Relaxed structures from a DFT study of the Si adatom on Pd-terminated Fe2P-type Pd2Si(11-20)

They can include metastable forms and reference structures, such as a clean host or a free molecule. Learned potentials proposed many of the starting structures, and made any amorphous part.

A slab (Pd51Si28), relaxed in r2SCAN with the first 33 atoms held:
79
Lattice="10.5036 0 0 0 11.2088 0 0 0 24" pbc="T T F"
Pd 0 1.483 6.5
Pd 3.501 1.483 6.5
Pd 7.002 1.483 6.5
Pd 0 9.725 6.5
Pd 3.501 9.725 6.5
Pd 7.002 9.725 6.5
Si 1.751 0 7.356
Si 5.252 0 7.356
Si 8.753 0 7.356
Si 0 3.736 7.356
Si 3.501 3.736 7.356
Si 7.002 3.736 7.356
Si 0 7.472 7.356
Si 3.501 7.472 7.356
Si 7.002 7.472 7.356
Pd 1.751 5.604 8.045
Pd 5.252 5.604 8.045
Pd 8.753 5.604 8.045
Pd 1.751 2.206 8.63
Pd 5.252 2.206 8.63
Pd 8.753 2.206 8.63
Pd 1.751 9.003 8.63
Pd 5.252 9.003 8.63
Pd 8.753 9.003 8.63
Pd 0 0 9.069
Pd 3.501 0 9.069
Pd 7.002 0 9.069
Pd 0 4.121 9.736
Pd 3.501 4.121 9.736
Pd 7.002 4.121 9.736
Pd 0 7.088 9.736
Pd 3.501 7.088 9.736
Pd 7.002 7.088 9.736
Si 0.028 1.868 10.607
Si 3.452 1.857 10.562
Si 6.986 1.858 10.573
Si 1.731 5.59 10.602
Si 5.25 5.633 10.561
Si 8.759 5.591 10.633
Si 3.516 9.343 10.575
Si 7.106 9.334 10.671
Si 10.439 9.365 10.659
Pd 5.32 10.918 11.276
Pd 1.707 11.167 11.278
Pd 8.759 11.207 11.299
Pd 1.708 7.904 11.7
Pd 1.78 3.35 11.811
Pd 5.218 3.341 11.755
Pd 8.762 3.306 11.774
Pd 8.743 7.839 11.802
Pd 5.345 7.924 11.798
Pd 6.941 5.559 12.268
Pd 3.513 5.658 12.256
Pd 10.501 5.596 12.398
Pd 3.574 1.354 12.875
Pd 6.859 1.388 12.914
Pd 0.043 1.468 13.001
Pd 3.44 9.709 12.952
Pd 10.459 9.806 13.135
Pd 7.209 9.726 13.202
Si 8.745 0.193 13.846
Si 3.681 3.708 13.829
Si 0.666 7.539 13.804
Si 1.797 0.068 13.916
Si 6.625 3.643 13.896
Si 6.93 7.355 13.925
Si 5.25 11.025 13.901
Si 10.483 3.767 14.012
Si 3.405 7.417 13.978
Pd 1.95 5.474 14.544
Pd 5.141 5.622 14.498
Pd 1.875 2.495 14.737
Pd 8.611 2.506 14.69
Pd 8.091 5.334 14.736
Pd 9.062 7.958 14.76
Pd 5.189 8.698 14.787
Pd 5.137 2.139 14.938
Pd 1.918 9.07 15.05
Si 10.237 5.901 15.404

A slab (Pd51Si28), relaxed in r2SCAN with the first 33 atoms held:
79
Lattice="10.5036 0 0 0 11.2088 0 0 0 24" pbc="T T F"
Pd 0 1.483 6.5
Pd 3.501 1.483 6.5
Pd 7.002 1.483 6.5
Pd 0 9.725 6.5
Pd 3.501 9.725 6.5
Pd 7.002 9.725 6.5
Si 1.751 0 7.356
Si 5.252 0 7.356
Si 8.753 0 7.356
Si 0 3.736 7.356
Si 3.501 3.736 7.356
Si 7.002 3.736 7.356
Si 0 7.472 7.356
Si 3.501 7.472 7.356
Si 7.002 7.472 7.356
Pd 1.751 5.604 8.045
Pd 5.252 5.604 8.045
Pd 8.753 5.604 8.045
Pd 1.751 2.206 8.63
Pd 5.252 2.206 8.63
Pd 8.753 2.206 8.63
Pd 1.751 9.003 8.63
Pd 5.252 9.003 8.63
Pd 8.753 9.003 8.63
Pd 0 0 9.069
Pd 3.501 0 9.069
Pd 7.002 0 9.069
Pd 0 4.121 9.736
Pd 3.501 4.121 9.736
Pd 7.002 4.121 9.736
Pd 0 7.088 9.736
Pd 3.501 7.088 9.736
Pd 7.002 7.088 9.736
Si 0 1.873 10.598
Si 3.494 1.853 10.567
Si 7.009 1.853 10.567
Si 1.753 5.571 10.602
Si 5.252 5.631 10.554
Si 8.75 5.571 10.602
Si -0.001 9.374 10.642
Si 3.467 9.345 10.652
Si 7.037 9.345 10.652
Pd 5.252 10.866 11.318
Pd 1.734 11.144 11.294
Pd 8.769 11.146 11.294
Pd 5.252 3.316 11.738
Pd 1.744 7.852 11.737
Pd 8.758 7.851 11.738
Pd 1.813 3.307 11.781
Pd 8.692 3.308 11.781
Pd 5.253 7.925 11.821
Pd 3.55 5.597 12.266
Pd 6.954 5.597 12.266
Pd 0.001 5.496 12.367
Pd 3.619 1.348 12.895
Pd 6.885 1.349 12.896
Pd 0 1.534 12.967
Pd 3.314 9.702 13.176
Pd 7.191 9.702 13.177
Pd -0.001 9.922 13.194
Si 0 7.596 13.347
Si 3.686 3.667 13.836
Si 6.817 3.667 13.836
Si 1.774 0.182 13.879
Si 8.729 0.184 13.879
Si 5.252 10.998 13.927
Si 3.549 7.318 13.965
Si 6.955 7.319 13.964
Si 0 3.86 14.198
Pd 5.252 5.523 14.514
Pd 2.082 5.367 14.618
Pd 8.421 5.367 14.619
Pd 1.854 2.468 14.743
Pd 8.65 2.47 14.743
Pd 5.252 8.667 14.824
Pd 5.251 2.235 14.887
Pd 1.569 8.137 14.921
Pd 8.935 8.136 14.923
Si 0 6.226 15.463

A slab (Pd51Si28), relaxed in r2SCAN with the first 33 atoms held:
79
Lattice="10.5036 0 0 0 11.2088 0 0 0 24" pbc="T T F"
Pd 0 1.483 6.5
Pd 3.501 1.483 6.5
Pd 7.002 1.483 6.5
Pd 0 9.725 6.5
Pd 3.501 9.725 6.5
Pd 7.002 9.725 6.5
Si 1.751 0 7.356
Si 5.252 0 7.356
Si 8.753 0 7.356
Si 0 3.736 7.356
Si 3.501 3.736 7.356
Si 7.002 3.736 7.356
Si 0 7.472 7.356
Si 3.501 7.472 7.356
Si 7.002 7.472 7.356
Pd 1.751 5.604 8.045
Pd 5.252 5.604 8.045
Pd 8.753 5.604 8.045
Pd 1.751 2.206 8.63
Pd 5.252 2.206 8.63
Pd 8.753 2.206 8.63
Pd 1.751 9.003 8.63
Pd 5.252 9.003 8.63
Pd 8.753 9.003 8.63
Pd 0 0 9.069
Pd 3.501 0 9.069
Pd 7.002 0 9.069
Pd 0 4.121 9.736
Pd 3.501 4.121 9.736
Pd 7.002 4.121 9.736
Pd 0 7.088 9.736
Pd 3.501 7.088 9.736
Pd 7.002 7.088 9.736
Si 3.501 1.865 10.594
Si 7.043 1.861 10.588
Si 10.464 1.861 10.589
Si 1.733 5.587 10.569
Si 5.269 5.587 10.569
Si 8.753 5.633 10.629
Si 0.013 9.347 10.637
Si 6.989 9.347 10.637
Si 3.501 9.378 10.61
Pd 1.736 0.002 11.272
Pd 5.266 0.002 11.272
Pd 8.753 10.976 11.295
Pd 1.775 7.88 11.75
Pd 5.227 7.88 11.75
Pd 1.724 3.322 11.793
Pd 5.279 3.322 11.793
Pd 8.753 3.427 11.838
Pd 8.753 7.899 11.803
Pd 3.501 5.544 12.232
Pd 0.05 5.628 12.344
Pd 6.952 5.628 12.344
Pd 7.1 1.401 12.927
Pd 10.406 1.401 12.927
Pd 3.501 1.451 12.973
Pd 3.501 9.861 13.032
Pd 0.105 9.732 13.092
Pd 6.897 9.732 13.092
Si 3.501 7.511 13.502
Si 1.717 0.101 13.879
Si 5.285 0.102 13.879
Si 3.501 3.75 13.868
Si 7.121 3.784 13.907
Si 10.386 3.784 13.907
Si 8.753 11.086 13.924
Si 0.04 7.37 14.007
Si 6.962 7.37 14.006
Pd 8.753 5.618 14.501
Pd 1.962 5.635 14.601
Pd 5.04 5.635 14.601
Pd 1.673 2.516 14.719
Pd 5.329 2.516 14.719
Pd 8.753 8.67 14.791
Pd 8.753 2.376 14.855
Pd 1.886 8.542 14.914
Pd 5.116 8.541 14.915
Si 3.501 7.004 15.907

A slab (Pd51Si28), relaxed in r2SCAN with the first 33 atoms held:
79
Lattice="10.5036 0 0 0 11.2088 0 0 0 24" pbc="T T F"
Pd 0 1.483 6.5
Pd 3.501 1.483 6.5
Pd 7.002 1.483 6.5
Pd 0 9.725 6.5
Pd 3.501 9.725 6.5
Pd 7.002 9.725 6.5
Si 1.751 0 7.356
Si 5.252 0 7.356
Si 8.753 0 7.356
Si 0 3.736 7.356
Si 3.501 3.736 7.356
Si 7.002 3.736 7.356
Si 0 7.472 7.356
Si 3.501 7.472 7.356
Si 7.002 7.472 7.356
Pd 1.751 5.604 8.045
Pd 5.252 5.604 8.045
Pd 8.753 5.604 8.045
Pd 1.751 2.206 8.63
Pd 5.252 2.206 8.63
Pd 8.753 2.206 8.63
Pd 1.751 9.003 8.63
Pd 5.252 9.003 8.63
Pd 8.753 9.003 8.63
Pd 0 0 9.069
Pd 3.501 0 9.069
Pd 7.002 0 9.069
Pd 0 4.121 9.736
Pd 3.501 4.121 9.736
Pd 7.002 4.121 9.736
Pd 0 7.088 9.736
Pd 3.501 7.088 9.736
Pd 7.002 7.088 9.736
Si 3.489 1.885 10.515
Si 3.49 9.32 10.533
Si 6.964 1.857 10.608
Si 10.496 1.875 10.613
Si 1.718 5.58 10.626
Si 5.262 5.635 10.577
Si 8.765 5.586 10.647
Si 7.109 9.321 10.661
Si 10.483 9.341 10.653
Pd 1.681 0.003 11.238
Pd 5.341 10.928 11.243
Pd 8.75 11.205 11.322
Pd 1.776 3.338 11.812
Pd 8.736 3.279 11.773
Pd 5.242 3.386 11.814
Pd 1.692 7.789 11.837
Pd 8.755 7.849 11.794
Pd 5.343 7.898 11.818
Pd 3.521 5.636 12.251
Pd 6.965 5.569 12.288
Pd 10.482 5.566 12.435
Pd 3.593 1.355 12.771
Pd 3.427 9.706 12.84
Pd 6.847 1.412 12.975
Pd 0.028 1.506 13.019
Pd 0.011 9.752 13.087
Pd 7.141 9.705 13.18
Si 1.735 0.059 13.769
Si 3.698 3.698 13.817
Si 5.267 11.005 13.829
Si 8.762 0.11 13.87
Si 3.278 7.392 13.945
Si 6.7 3.681 14.043
Si 6.914 7.326 13.965
Si 0.543 7.411 14.02
Si 0.013 3.759 14.118
Pd 1.909 5.333 14.486
Pd 8.5 5.259 14.503
Pd 5.18 5.621 14.491
Pd 8.637 2.43 14.743
Pd 8.96 8.195 14.691
Pd 1.992 2.359 14.795
Pd 5.077 8.68 14.778
Pd 5.005 2.045 14.994
Pd 2.01 9.168 15.06
Si 3.451 0.069 15.534

A slab (Pd51Si28), relaxed in r2SCAN with the first 33 atoms held:
79
Lattice="10.5036 0 0 0 11.2088 0 0 0 24" pbc="T T F"
Pd 0 1.483 6.5
Pd 3.501 1.483 6.5
Pd 7.002 1.483 6.5
Pd 0 9.725 6.5
Pd 3.501 9.725 6.5
Pd 7.002 9.725 6.5
Si 1.751 0 7.356
Si 5.252 0 7.356
Si 8.753 0 7.356
Si 0 3.736 7.356
Si 3.501 3.736 7.356
Si 7.002 3.736 7.356
Si 0 7.472 7.356
Si 3.501 7.472 7.356
Si 7.002 7.472 7.356
Pd 1.751 5.604 8.045
Pd 5.252 5.604 8.045
Pd 8.753 5.604 8.045
Pd 1.751 2.206 8.63
Pd 5.252 2.206 8.63
Pd 8.753 2.206 8.63
Pd 1.751 9.003 8.63
Pd 5.252 9.003 8.63
Pd 8.753 9.003 8.63
Pd 0 0 9.069
Pd 3.501 0 9.069
Pd 7.002 0 9.069
Pd 0 4.121 9.736
Pd 3.501 4.121 9.736
Pd 7.002 4.121 9.736
Pd 0 7.088 9.736
Pd 3.501 7.088 9.736
Pd 7.002 7.088 9.736
Si 3.501 1.875 10.522
Si 0.064 1.865 10.619
Si 6.938 1.864 10.62
Si 1.736 5.621 10.591
Si 5.266 5.62 10.591
Si 8.753 5.564 10.609
Si 3.501 9.317 10.604
Si 7.105 9.333 10.631
Si 10.401 9.333 10.631
Pd 8.753 0.15 11.29
Pd 1.697 11.002 11.252
Pd 5.306 11.003 11.252
Pd 8.753 3.236 11.748
Pd 1.785 3.386 11.838
Pd 5.217 3.386 11.838
Pd 1.691 7.862 11.839
Pd 5.312 7.862 11.839
Pd 8.753 7.761 11.87
Pd 0.004 5.54 12.308
Pd 6.999 5.539 12.308
Pd 3.501 5.659 12.25
Pd 3.501 1.354 12.784
Pd 0.12 1.457 13.021
Pd 6.882 1.457 13.021
Pd 3.501 9.721 12.996
Pd 7.136 9.761 13.035
Pd 10.369 9.761 13.035
Si 3.501 3.79 13.783
Si 1.691 11.081 13.843
Si 5.311 11.082 13.843
Si 8.753 0.147 13.894
Si 7.003 7.315 13.946
Si 10.503 7.315 13.946
Si 3.501 7.385 13.92
Si 0.124 3.762 14.016
Si 6.879 3.762 14.016
Pd 8.753 5.47 14.487
Pd 1.805 5.551 14.491
Pd 5.198 5.551 14.491
Pd 8.753 2.517 14.721
Pd 1.722 8.674 14.796
Pd 5.281 8.674 14.796
Pd 1.984 2.361 14.861
Pd 5.018 2.362 14.861
Pd 8.753 8.532 14.865
Si 3.501 0.335 15.421

A slab (Pd51Si28), relaxed in r2SCAN with the first 33 atoms held:
79
Lattice="10.5036 0 0 0 11.2088 0 0 0 24" pbc="T T F"
Pd 0 1.483 6.5
Pd 3.501 1.483 6.5
Pd 7.002 1.483 6.5
Pd 0 9.725 6.5
Pd 3.501 9.725 6.5
Pd 7.002 9.725 6.5
Si 1.751 0 7.356
Si 5.252 0 7.356
Si 8.753 0 7.356
Si 0 3.736 7.356
Si 3.501 3.736 7.356
Si 7.002 3.736 7.356
Si 0 7.472 7.356
Si 3.501 7.472 7.356
Si 7.002 7.472 7.356
Pd 1.751 5.604 8.045
Pd 5.252 5.604 8.045
Pd 8.753 5.604 8.045
Pd 1.751 2.206 8.63
Pd 5.252 2.206 8.63
Pd 8.753 2.206 8.63
Pd 1.751 9.003 8.63
Pd 5.252 9.003 8.63
Pd 8.753 9.003 8.63
Pd 0 0 9.069
Pd 3.501 0 9.069
Pd 7.002 0 9.069
Pd 0 4.121 9.736
Pd 3.501 4.121 9.736
Pd 7.002 4.121 9.736
Pd 0 7.088 9.736
Pd 3.501 7.088 9.736
Pd 7.002 7.088 9.736
Si 0.056 1.886 10.552
Si 7.027 1.876 10.634
Si 5.264 5.591 10.581
Si 8.745 5.574 10.61
Si 1.753 5.655 10.595
Si 3.605 9.343 10.622
Si 7.024 9.348 10.582
Si 10.447 9.332 10.576
Si 3.34 1.843 10.668
Pd 8.764 0.159 11.264
Pd 5.198 0.25 11.301
Pd 1.797 11.02 11.269
Pd 5.149 3.243 11.747
Pd 1.765 7.958 11.747
Pd 8.777 3.278 11.778
Pd 5.32 7.828 11.847
Pd 1.79 3.489 11.9
Pd 8.677 7.779 11.873
Pd 6.992 5.484 12.315
Pd 10.5 5.622 12.275
Pd 3.535 5.695 12.281
Pd 0.194 1.459 12.899
Pd 10.389 9.741 12.933
Pd 6.987 9.865 12.891
Pd 3.633 9.781 13.016
Pd 3.261 1.456 13.149
Pd 7.024 1.512 13.079
Si 3.683 3.84 13.733
Si 5.246 0.103 13.911
Si 8.776 0.059 13.851
Si 7.028 7.346 13.889
Si 10.39 7.421 13.922
Si 1.713 10.909 13.907
Si 0.318 3.825 14.004
Si 3.637 7.438 14.005
Si 7.106 3.768 14.09
Pd 1.721 5.873 14.435
Pd 8.835 5.467 14.494
Pd 5.298 5.594 14.52
Pd 1.738 8.666 14.713
Pd 9.033 2.409 14.769
Pd 5.228 2.502 14.845
Pd 5.403 8.758 14.815
Pd 8.66 8.767 14.789
Si 0.989 1.556 15.254
Pd 2.317 3.4 15.524

A slab (Pd51Si28), relaxed in r2SCAN with the first 33 atoms held:
79
Lattice="10.5036 0 0 0 11.2088 0 0 0 24" pbc="T T F"
Pd 0 1.483 6.5
Pd 3.501 1.483 6.5
Pd 7.002 1.483 6.5
Pd 0 9.725 6.5
Pd 3.501 9.725 6.5
Pd 7.002 9.725 6.5
Si 1.751 0 7.356
Si 5.252 0 7.356
Si 8.753 0 7.356
Si 0 3.736 7.356
Si 3.501 3.736 7.356
Si 7.002 3.736 7.356
Si 0 7.472 7.356
Si 3.501 7.472 7.356
Si 7.002 7.472 7.356
Pd 1.751 5.604 8.045
Pd 5.252 5.604 8.045
Pd 8.753 5.604 8.045
Pd 1.751 2.206 8.63
Pd 5.252 2.206 8.63
Pd 8.753 2.206 8.63
Pd 1.751 9.003 8.63
Pd 5.252 9.003 8.63
Pd 8.753 9.003 8.63
Pd 0 0 9.069
Pd 3.501 0 9.069
Pd 7.002 0 9.069
Pd 0 4.121 9.736
Pd 3.501 4.121 9.736
Pd 7.002 4.121 9.736
Pd 0 7.088 9.736
Pd 3.501 7.088 9.736
Pd 7.002 7.088 9.736
Si 6.946 1.886 10.552
Si 10.48 1.876 10.634
Si 1.739 5.591 10.581
Si 8.761 5.574 10.61
Si 5.249 5.654 10.596
Si 3.398 9.343 10.622
Si 7.059 9.332 10.576
Si 10.483 9.348 10.582
Si 3.662 1.843 10.668
Pd 1.804 0.249 11.301
Pd 8.742 0.158 11.264
Pd 5.205 11.02 11.269
Pd 1.853 3.243 11.747
Pd 5.236 7.957 11.747
Pd 8.729 3.277 11.776
Pd 1.685 7.829 11.847
Pd 5.214 3.489 11.899
Pd 8.829 7.78 11.871
Pd 0.01 5.484 12.313
Pd 7.007 5.622 12.276
Pd 3.468 5.694 12.282
Pd 6.81 1.458 12.899
Pd 7.117 9.74 12.933
Pd 0.014 9.865 12.891
Pd 3.37 9.782 13.017
Pd 3.74 1.457 13.15
Pd 10.481 1.512 13.079
Si 3.316 3.84 13.733
Si 1.756 0.103 13.911
Si 8.73 0.057 13.851
Si 10.477 7.347 13.889
Si 7.117 7.421 13.922
Si 5.29 10.909 13.908
Si 6.687 3.825 14.003
Si 3.364 7.439 14.004
Si 10.4 3.768 14.089
Pd 5.281 5.874 14.433
Pd 8.677 5.474 14.494
Pd 1.702 5.595 14.52
Pd 5.265 8.666 14.713
Pd 8.474 2.409 14.77
Pd 1.773 2.501 14.846
Pd 1.599 8.759 14.815
Pd 8.845 8.767 14.79
Si 6.014 1.556 15.255
Pd 4.688 3.402 15.521

A slab (Pd51Si28), relaxed in r2SCAN with the first 33 atoms held:
79
Lattice="10.5036 0 0 0 11.2088 0 0 0 24" pbc="T T F"
Pd 0 1.483 6.5
Pd 3.501 1.483 6.5
Pd 7.002 1.483 6.5
Pd 0 9.725 6.5
Pd 3.501 9.725 6.5
Pd 7.002 9.725 6.5
Si 1.751 0 7.356
Si 5.252 0 7.356
Si 8.753 0 7.356
Si 0 3.736 7.356
Si 3.501 3.736 7.356
Si 7.002 3.736 7.356
Si 0 7.472 7.356
Si 3.501 7.472 7.356
Si 7.002 7.472 7.356
Pd 1.751 5.604 8.045
Pd 5.252 5.604 8.045
Pd 8.753 5.604 8.045
Pd 1.751 2.206 8.63
Pd 5.252 2.206 8.63
Pd 8.753 2.206 8.63
Pd 1.751 9.003 8.63
Pd 5.252 9.003 8.63
Pd 8.753 9.003 8.63
Pd 0 0 9.069
Pd 3.501 0 9.069
Pd 7.002 0 9.069
Pd 0 4.121 9.736
Pd 3.501 4.121 9.736
Pd 7.002 4.121 9.736
Pd 0 7.088 9.736
Pd 3.501 7.088 9.736
Pd 7.002 7.088 9.736
Si 7.002 1.834 10.643
Si 1.751 5.578 10.553
Si 5.249 5.638 10.602
Si 8.756 5.638 10.601
Si 7.003 9.335 10.598
Si 3.509 9.355 10.567
Si 10.496 9.356 10.567
Si 3.536 1.863 10.652
Si 10.47 1.864 10.652
Pd 5.267 0.063 11.294
Pd 8.738 0.066 11.294
Pd 1.751 0.342 11.318
Pd 5.258 3.357 11.737
Pd 8.747 3.356 11.737
Pd 1.75 7.894 11.736
Pd 1.751 3.284 11.822
Pd 5.19 7.9 11.782
Pd 8.816 7.901 11.782
Pd 0.049 5.611 12.266
Pd 3.452 5.612 12.266
Pd 7.003 5.711 12.367
Pd 0.118 9.861 12.896
Pd 3.383 9.86 12.896
Pd 7.003 9.675 12.966
Pd 7.002 1.286 13.194
Pd 3.689 1.507 13.176
Pd 10.317 1.508 13.177
Si 7.003 3.612 13.346
Si 0.184 7.542 13.834
Si 3.317 7.542 13.836
Si 1.751 0.212 13.927
Si 5.228 11.026 13.878
Si 8.777 11.027 13.879
Si 0.048 3.891 13.965
Si 3.454 3.892 13.964
Si 7.003 7.348 14.197
Pd 1.75 5.688 14.514
Pd 4.923 5.843 14.616
Pd 9.085 5.842 14.618
Pd 5.15 8.741 14.742
Pd 8.856 8.741 14.742
Pd 1.752 2.543 14.825
Pd 5.433 3.072 14.921
Pd 8.572 3.072 14.921
Pd 1.75 8.972 14.887
Si 7.003 4.981 15.463

A slab (Pd51Si28), relaxed in r2SCAN with the first 33 atoms held:
79
Lattice="10.5036 0 0 0 11.2088 0 0 0 24" pbc="T T F"
Pd 0 1.483 6.5
Pd 3.501 1.483 6.5
Pd 7.002 1.483 6.5
Pd 0 9.725 6.5
Pd 3.501 9.725 6.5
Pd 7.002 9.725 6.5
Si 1.751 0 7.356
Si 5.252 0 7.356
Si 8.753 0 7.356
Si 0 3.736 7.356
Si 3.501 3.736 7.356
Si 7.002 3.736 7.356
Si 0 7.472 7.356
Si 3.501 7.472 7.356
Si 7.002 7.472 7.356
Pd 1.751 5.604 8.045
Pd 5.252 5.604 8.045
Pd 8.753 5.604 8.045
Pd 1.751 2.206 8.63
Pd 5.252 2.206 8.63
Pd 8.753 2.206 8.63
Pd 1.751 9.003 8.63
Pd 5.252 9.003 8.63
Pd 8.753 9.003 8.63
Pd 0 0 9.069
Pd 3.501 0 9.069
Pd 7.002 0 9.069
Pd 0 4.121 9.736
Pd 3.501 4.121 9.736
Pd 7.002 4.121 9.736
Pd 0 7.088 9.736
Pd 3.501 7.088 9.736
Pd 7.002 7.088 9.736
Si 3.519 1.896 10.642
Si 7.084 1.877 10.579
Si 1.749 5.558 10.56
Si 0.055 9.325 10.553
Si 3.538 9.345 10.556
Si 6.942 9.315 10.575
Si 10.352 1.878 10.66
Si 5.276 5.6 10.656
Si 8.731 5.64 10.66
Pd 8.801 10.998 11.228
Pd 5.236 0.086 11.279
Pd 1.692 0.396 11.296
Pd 1.661 3.246 11.772
Pd 5.349 3.252 11.809
Pd 8.775 3.429 11.802
Pd 1.798 7.837 11.758
Pd 8.774 7.926 11.756
Pd 5.166 7.842 11.855
Pd 3.463 5.504 12.261
Pd 0.053 5.652 12.27
Pd 6.98 5.663 12.44
Pd 7.219 1.303 12.914
Pd 6.942 9.693 12.948
Pd 0.2 9.802 12.898
Pd 3.313 9.922 12.856
Pd 3.6 1.581 13.143
Pd 10.203 1.477 13.169
Si 8.798 10.908 13.795
Si 5.221 11.089 13.794
Si 1.675 0.285 13.934
Si 10.28 3.87 13.929
Si 0.297 7.562 13.942
Si 3.117 7.654 13.861
Si 3.519 3.962 14.146
Si 6.897 7.489 14.056
Si 5.659 2.431 14.155
Pd 1.737 5.662 14.508
Pd 7.997 3.327 14.577
Pd 9.128 5.895 14.617
Pd 4.791 6.101 14.558
Pd 1.646 2.67 14.724
Pd 8.847 8.711 14.689
Pd 5.03 8.888 14.737
Pd 1.753 9.207 15.017
Si 6.937 5.279 15.186
Pd 5.22 3.778 15.896

A slab (Pd51Si28), relaxed in r2SCAN with the first 33 atoms held:
79
Lattice="10.5036 0 0 0 11.2088 0 0 0 24" pbc="T T F"
Pd 0 1.483 6.5
Pd 3.501 1.483 6.5
Pd 7.002 1.483 6.5
Pd 0 9.725 6.5
Pd 3.501 9.725 6.5
Pd 7.002 9.725 6.5
Si 1.751 0 7.356
Si 5.252 0 7.356
Si 8.753 0 7.356
Si 0 3.736 7.356
Si 3.501 3.736 7.356
Si 7.002 3.736 7.356
Si 0 7.472 7.356
Si 3.501 7.472 7.356
Si 7.002 7.472 7.356
Pd 1.751 5.604 8.045
Pd 5.252 5.604 8.045
Pd 8.753 5.604 8.045
Pd 1.751 2.206 8.63
Pd 5.252 2.206 8.63
Pd 8.753 2.206 8.63
Pd 1.751 9.003 8.63
Pd 5.252 9.003 8.63
Pd 8.753 9.003 8.63
Pd 0 0 9.069
Pd 3.501 0 9.069
Pd 7.002 0 9.069
Pd 0 4.121 9.736
Pd 3.501 4.121 9.736
Pd 7.002 4.121 9.736
Pd 0 7.088 9.736
Pd 3.501 7.088 9.736
Pd 7.002 7.088 9.736
Si 0.025 1.876 10.634
Si 3.558 1.886 10.552
Si 1.742 5.574 10.611
Si 8.764 5.59 10.58
Si 5.254 5.654 10.595
Si 0.022 9.348 10.582
Si 3.444 9.332 10.576
Si 7.107 9.343 10.622
Si 6.841 1.842 10.668
Pd 1.762 0.157 11.264
Pd 8.699 0.248 11.302
Pd 5.299 11.017 11.269
Pd 8.651 3.241 11.745
Pd 5.267 7.957 11.746
Pd 1.774 3.277 11.777
Pd 8.82 7.828 11.847
Pd 5.29 3.488 11.899
Pd 1.674 7.778 11.873
Pd 10.492 5.482 12.313
Pd 3.497 5.621 12.277
Pd 7.036 5.693 12.28
Pd 3.696 1.457 12.898
Pd 3.387 9.739 12.934
Pd 10.49 9.864 12.891
Pd 7.134 9.781 13.017
Pd 0.022 1.511 13.079
Pd 6.763 1.456 13.151
Si 7.191 3.84 13.731
Si 1.774 0.058 13.851
Si 8.748 0.101 13.912
Si 0.029 7.345 13.889
Si 3.388 7.42 13.924
Si 5.214 10.907 13.909
Si 3.822 3.823 14.002
Si 7.138 7.438 14.004
Si 0.103 3.768 14.091
Pd 5.223 5.871 14.434
Pd 1.823 5.477 14.494
Pd 8.799 5.596 14.52
Pd 5.239 8.665 14.715
Pd 2.032 2.411 14.767
Pd 8.731 2.499 14.848
Pd 1.659 8.767 14.791
Pd 8.905 8.756 14.814
Si 4.491 1.556 15.253
Pd 5.823 3.396 15.52

A slab (Pd51Si28), relaxed in r2SCAN with the first 33 atoms held:
79
Lattice="10.5036 0 0 0 11.2088 0 0 0 24" pbc="T T F"
Pd 0 1.483 6.5
Pd 3.501 1.483 6.5
Pd 7.002 1.483 6.5
Pd 0 9.725 6.5
Pd 3.501 9.725 6.5
Pd 7.002 9.725 6.5
Si 1.751 0 7.356
Si 5.252 0 7.356
Si 8.753 0 7.356
Si 0 3.736 7.356
Si 3.501 3.736 7.356
Si 7.002 3.736 7.356
Si 0 7.472 7.356
Si 3.501 7.472 7.356
Si 7.002 7.472 7.356
Pd 1.751 5.604 8.045
Pd 5.252 5.604 8.045
Pd 8.753 5.604 8.045
Pd 1.751 2.206 8.63
Pd 5.252 2.206 8.63
Pd 8.753 2.206 8.63
Pd 1.751 9.003 8.63
Pd 5.252 9.003 8.63
Pd 8.753 9.003 8.63
Pd 0 0 9.069
Pd 3.501 0 9.069
Pd 7.002 0 9.069
Pd 0 4.121 9.736
Pd 3.501 4.121 9.736
Pd 7.002 4.121 9.736
Pd 0 7.088 9.736
Pd 3.501 7.088 9.736
Pd 7.002 7.088 9.736
Si 7.016 1.865 10.575
Si 1.756 5.618 10.632
Si 5.232 5.62 10.603
Si 8.751 5.576 10.56
Si 3.529 9.341 10.607
Si 6.953 9.352 10.563
Si 10.488 9.35 10.573
Si 3.438 1.844 10.658
Si 0.104 1.875 10.671
Pd 1.757 0.003 11.299
Pd 5.208 0.039 11.278
Pd 8.821 0.291 11.276
Pd 5.209 3.306 11.7
Pd 8.845 3.284 11.797
Pd 1.74 3.369 11.802
Pd 1.76 7.901 11.775
Pd 5.281 7.86 11.809
Pd 8.719 7.868 11.754
Pd 7.015 5.552 12.256
Pd 10.441 5.65 12.268
Pd 3.498 5.613 12.398
Pd 10.36 9.822 12.913
Pd 7.076 9.854 12.876
Pd 6.941 1.5 12.951
Pd 3.543 9.741 13.002
Pd 3.457 1.402 13.135
Pd 0.206 1.483 13.202
Si 4.167 3.669 13.804
Si 7.185 7.501 13.83
Si 1.742 11.016 13.847
Si 8.75 0.185 13.901
Si 10.432 3.854 13.924
Si 10.125 7.565 13.896
Si 5.298 11.14 13.915
Si 6.905 3.792 13.978
Si 3.477 7.441 14.013
Pd 8.643 5.585 14.499
Pd 5.452 5.733 14.544
Pd 1.09 5.876 14.734
Pd 1.607 8.705 14.691
Pd 5.375 8.711 14.735
Pd 8.69 2.511 14.786
Pd 2.059 3.25 14.759
Pd 8.64 9.072 14.939
Pd 5.419 2.137 15.05
Si 3.235 5.306 15.404
